First-principles data

Ni2Co3Pd in P-6m2, -1.5% biaxial strain in the (11-20) plane, other dimensions held by r²SCAN => magnetization M 1.24 μ_B/atom